Simulation summary

Formula & Symmetry & Case & Theory & Remark & Formation energy [eV] \\
\hline
Mo1 Re3 S4 Te4 & #160 & neutral Mo-on-Te antisite defect (Mo$_{Te}$) (next to 3 Re), 48-site supercell, all Δμ = 0 relative to the elemental phases & PBEsol & - & 3.27 \\
rutile-type RuO$_2$ & - & neutral N interstitial defect (N$_{i}$), 24-site supercell, μ_Ru at the Ru-rich limit & MACE-MPA-0 (machine-learned potential) & - & 3.31 \\
In3P2As & P3m1 & neutral In vacancy (next to 1 As and 3 P), 24-atom cell, from the pure elements & PBE & doubtful: it includes the strain energy of another functional's geometry & 3.42 \\
ordered Cs$_{0.5}$Rb$_{0.5}$H & #166 & neutral Rb vacancy (V$_{Rb}$), 28-site supercell, all Δμ = 0 relative to the elemental phases & revPBE & doubtful: it includes the strain energy of another functional's geometry & 2.30 \\
O7 Sc2 Si1 Ti1 & #8 & neutral O vacancy (V$_{O}$) (site 3 of 5), 33-site supercell, all Δμ = 0 relative to the elemental phases & SevenNet-0 (machine-learned potential) & - & 5.88 \\
Sb4S3Te3 & - & neutral Sb-on-S antisite (6-fold site) in a sheet, 20-atom cell, from the pure elements & PET-MAD-S 1.6+D3(BJ) (machine-learned potential) & - & 1.30 \\
palladium platinum germanide (PdPtGe) & #1 & neutral Pt vacancy (V$_{Pt}$) (site 1 of 3), 27-site supercell, all Δμ = 0 relative to the elemental phases & PBE & - & 0.43 \\
TiMoN2 & P-6m2 & neutral Ti-on-Mo antisite, 36-atom cell, from the pure elements & r²SCAN+rVV10 & doubtful: it includes the strain energy of another functional's geometry & -2.54 \\
scandium tantalum carbide (ScTaC$_2$) & #166 & neutral Sc vacancy (V$_{Sc}$), 28-site supercell, all Δμ = 0 relative to the elemental phases & MACE-MPA-0 (machine-learned potential) & - & 6.35 \\
C15 HfZn$_2$ & #227 & neutral Hf vacancy (V$_{Hf}$), 24-site supercell, μ_Zn at the Zn-rich limit & r²SCAN & doubtful: it includes the strain energy of another functional's geometry & 0.90 \\
tantalum titanium carbide (Ta$_3$TiC$_4$) & #65 & neutral Ti vacancy (V$_{Ti}$), 32-site supercell, all Δμ = 0 relative to the elemental phases & PET-MAD-S 1.6 (machine-learned potential) & - & 5.42 \\
cadmium phosphide (CdP$_2$) & #33 & neutral P vacancy (V$_{P}$) (site 1 of 2), 24-site supercell, μ_Cd at the Cd-rich limit & PET-OMat-S (machine-learned potential) & - & 1.51 \\
fluorite-type CoSi$_2$ & - & neutral Co-on-Si antisite defect (Co$_{Si}$), 24-site supercell, μ_Si at the Si-rich limit & MACE-MPA-0 (machine-learned potential) & - & 2.53 \\
Cd3Al2SnO8 & Cm & neutral O vacancy (site 8 of 8), 28-atom cell, from the pure elements & PBEsol+D3(BJ) & doubtful: it includes the strain energy of another functional's geometry & 2.26 \\
ScInSi2O7 & C2 & neutral O vacancy (site 3 of 4), 33-atom cell, from the pure elements & MACE-MPA-0 (machine-learned potential) & - & 5.60 \\
In4GaAlP6 & Pm & neutral H interstitial, 24-atom cell, from the pure elements & PBE & doubtful & 1.58 \\
zirconium tantalum boride (ZrTaB$_4$) & #191 & neutral O interstitial defect (O$_{i}$), 24-site supercell, all Δμ = 0 relative to the elemental phases & MACE-MPA-0 (machine-learned potential) & - & 0.85 \\
GaAl4P5 & I-4 & neutral P vacancy (next to 4 Al), 30-atom cell, from the pure elements & MS2 & doubtful: it includes the strain energy of another functional's geometry & 4.85 \\
rock-salt ZnO & Fm-3m & neutral Zn vacancy, 32-atom cell, Zn-rich & PBEsol & doubtful & 3.78 \\
AuAgTe4 & P2/c & neutral Te vacancy (4-fold site), 24-atom cell, from the pure elements & r²SCAN & doubtful: it includes the strain energy of another functional's geometry & 1.11 \\
Cu2Ga2SSe3 & C2 & neutral S vacancy, 32-atom cell, from the pure elements & PBE & - & 2.50 \\
SrCaC2O6 & Pmc21 & neutral O vacancy (site 1 of 4), 40-atom cell, from the pure elements & WC & - & 4.78 \\
Ti-Mo-Al compound Ti$_3$MoAl$_8$ & #44 & neutral Ti-on-Al antisite defect (Ti$_{Al}$) (site 1 of 8), 24-site supercell, all Δμ = 0 relative to the elemental phases & vdW-DF-cx & doubtful: it includes the strain energy of another functional's geometry & 0.01 \\
ordered In$_{0.5}$Ga$_{0.5}$S & #187 & neutral In-on-Ga antisite defect (In$_{Ga}$), 32-site supercell, all Δμ = 0 relative to the elemental phases & PBE+D3(BJ) & - & 0.27 \\